compound; symmetry; case; functional; remark; result
gas-phase reaction ScBr3 + H2O → ScBr2(OH) + HBr; -; -; PBE0-D3(BJ); -; "magnitude of the transition state's imaginary frequency 100 cm-1; O-H distance in the transition state (breaking bond) 2.175 Å; Sc-Br distance in the transition state (breaking bond) 2.819 Å; Br-H distance in the transition state (forming bond) 1.440 Å; Sc-O distance in the transition state (forming bond) 1.860 Å"
a 4-atom Co cluster on bare TiC(100); -; lowest form found, unreacted with the surface; r²SCAN+rVV10; "this method missed its lab check; rests on an intact structure that is metastable against reacting with the surface"; "binding energy per atom against isolated adatoms (positive if bound) 0.88 eV; energy to detach one atom as an isolated adatom 1.44 eV; binding energy per atom against free atoms (positive if bound) 3.84 eV; energy to split into adsorbed clusters of 2 and 2 atoms 1.76 eV"
Rh (metallic rhodium); Fm3̄m; substrate-free layer, 1.1 nm thick, parallel to the (111) plane, 5 atomic planes, ordered array of 8 N adatoms per nm² on the upper surface, at 300 K, current flow in the [101̄] direction; PBEsol on rescaled r²SCAN geometries; "not checked against measurements; functionals differ widely on its moments"; "ballistic conductance per width (Fermi level shifted by -0.2 eV) 21.5 G₀/nm; ballistic conductance per width (Fermi level shifted by -0.1 eV) 23.4 G₀/nm; ballistic conductance per width (Fermi level shifted by +0.1 eV) 21.2 G₀/nm; ballistic conductance per width (Fermi level shifted by +0.2 eV) 20.8 G₀/nm"
H-adsorbed W(110) (θ = 21.2 H/nm², initially adsorbate-free surface); -; 0.85 nm² surface cell; rev-vdW-DF2//r²SCAN+rVV10; r2SCAN+rVV10 missed its lab check on level shifts; "work function 4.92 eV; change in work function from the unmodified surface -0.08 eV"
HfSiO4; I41/amd; vacancy of O next to interstitial H, charge -2, spin 1/2, about C1 symmetry, nucleus: Hf with 1 H at 2.02 Å and 7 O at 2.09 to 2.33 Å, 3.13 Å from the atom with the most spin; HSE06; "hardly checked against measurements for such a metal; the orbital term is left out, and may be large; the isotropic part lacks core polarization"; "isotropic ¹⁷⁷Hf hyperfine coupling a 72.0 MHz; axial ¹⁷⁷Hf hyperfine coupling b (A∥ = a + 2b) 7.72 MHz"
amorphous InGaZnO4; -; "O atom (bonded to 2 In and 2 Zn; 2.89 Å from the defect) at interstitial H (charge -1; as H on metal; nearest metals Zn at 1.8 Å, In at 1.8 Å, In at 2.6 Å, In at 3.2 Å and Ga at 3.3 Å)"; r²SCAN; "not checked against measurements; a learned potential made the glass; usually not the lowest form at this charge; includes a lasting rearrangement of the glass; without the cell's charged background, about 0.2 eV higher per unit of positive charge; with the core hole its sign may differ"; "initial-state O 1s binding-energy shift (relative to its element's mean in the defect-free film) -0.24 eV; initial-state O 1s binding-energy shift (relative to the same atom without the defect) -0.16 eV"
hexagonal La2O3; P-3m1; Na on La's site; DD-RSH-CAM; this charge state isn't settled; "distance from the Na atom to its nearest neighbour, O (charge +1) 2.21 Å; displacement of the Na atom from the lattice site (charge +1) 0.53 Å; distance from the Na atom to its nearest neighbour, O (charge 0) 2.26 Å; displacement of the Na atom from the lattice site (charge 0) 0.36 Å; distance from the Na atom to its nearest neighbour, O (charge -2) 2.33 Å; displacement of the Na atom from the lattice site (charge -2) 0.17 Å"
the aqueous cleavage of the Si-H bond of SiH(SiH3)2-H (a cluster model of silicon) by H3PO4; -; 3 further explicit waters, etchant at 1 mol/L, direct path with no adduct; LC-ωPBE-D3(BJ)/SMD//B3LYP-D4; "this method missed its lab check; the change with temperature is unreliable"; "log10 of the Eyring rate per bond in s⁻¹ (80 °C, 1 mol/L of etchant) -5.0; log10 of the Eyring rate per bond in s⁻¹ (160 °C, 1 mol/L of etchant) -3.4"
bare monoclinic HfO₂(1̄11); -; "reaction Hf(NMe2)3* → Hf(NMe2)2* + NMe2* (further dissociation; following Hf(NMe2)4 → Hf(NMe2)3* + NMe2*; the grafted Hf is bonded to three O of the surface), 1.31 nm² surface cell"; HSE06-D3(BJ)//r²SCAN+rVV10; not checked against measurements; "activation barrier 1.84 eV; reverse barrier 0.49 eV"
MgCp2 adsorbed on Si(100)-(2×1), with one OH and one H on each dimer, and every OH on the same side of the row; -; intact molecule, surface coverage 0.85 nm^-2; r²SCAN+rVV10; -; "shortest bond from adsorbate Mg to surface O 2.21 Å; largest change in Mg-C bond length on adsorption 0.168 Å; largest change in C-C bond length on adsorption 0.010 Å"
alpha-aluminium oxide; -; Pd substitutional on Al (Pd_{Al}); G0W0 from r²SCAN + r²SCAN relaxation energies; "less sure for a partly filled d or f shell; an unsure finite-size correction; the host's gap may be too narrow; not converged with the cell's size; not checked against measurements"; transition level above valence band (-2/-3) 7.62 eV
reaction Al(CH3CH(CH2)CH3)(EtCp)* → Al(CH3CH(CH2)CH3)* + (EtCp)* on Al/Co-terminated CoAl(110); -; -; r²SCAN+rVV10//rev-vdW-DF2; "this method puts whole depositions too far uphill; the program warned about an electronic state; the slab's lower magnetic state isn't used"; reaction energy (each species adsorbed separately) 0.15 eV